First-principles data

Formula; Space group; Functional; Volume [Å³/atom]
SrSnF6; R-3m; LDA+U; 13.0